At the r2SCAN meta-GGA level, cleavage through a sheet of interstitial H in the (111) plane of Ge (space group Fd-3m) (14.31 H per nm² or 2 per primitive cell of the plane, neutral cell, cut between atomic planes 2.46 Å apart) (remark: not checked against measurements; the guests by themselves already part the crystal) shows a change in relaxed work of separation per H atom (bulk-to-surface segregation energy, negative if embrittling) of -1.06 eV, a relative change in relaxed work of separation with respect to the pure crystal of -99.9 % and a relaxed cleavage energy (sum over both faces) of 0.002 J/m^2.